{"formula": "BiSbTeSe2", "case": "2D sheet", "xc": "PET-OMAD-S (machine-learned potential)", "mixing enthalpy ΔH_mix with respect to BiSbTe3 and BiSbSe3 in the same 2D structure [meV/atom]": 20.45}
{"formula": "BiSbTe2Se", "case": "2D sheet", "xc": "revPBE+D3(BJ)", "remark": "doubtful: it includes the strain energy of another functional's geometry", "mixing enthalpy ΔH_mix with respect to BiSbTe3 and BiSbSe3 in the same 2D structure [meV/atom]": 15.32}
{"formula": "ordered BiSbTe0.5Se2.5", "case": "2D sheet", "xc": "PBE+D3(BJ)", "remark": "doubtful: it includes the strain energy of another functional's geometry", "mixing enthalpy ΔH_mix with respect to BiSbTe3 and BiSbSe3 in the same 2D structure [meV/atom]": 24.54}
{"formula": "ordered BiSbTe2.5Se0.5", "case": "2D sheet", "xc": "LAK", "remark": "doubtful: it includes the strain energy of another functional's geometry", "mixing enthalpy ΔH_mix with respect to BiSbTe3 and BiSbSe3 in the same 2D structure [meV/atom]": 6.767}
{"formula": "ordered BiSbTe1.5Se1.5", "case": "2D sheet", "xc": "PET-OMat-S (machine-learned potential)", "mixing enthalpy ΔH_mix with respect to BiSbTe3 and BiSbSe3 in the same 2D structure [meV/atom]": 12.29}